Compound, Space group, experimental value, Method, Result
SiO2, Fd-3m, "SiO2 (amorphous, fused silica): band gap 9.0 eV (298 K)", HSE06@PBE, calculated electronic band gap 7.2 eV
AlFeMn14, Amm2, -, SevenNet-0 (machine-learned potential), lowest zone-center optical phonon frequency (negative if imaginary) 51.13 cm^-1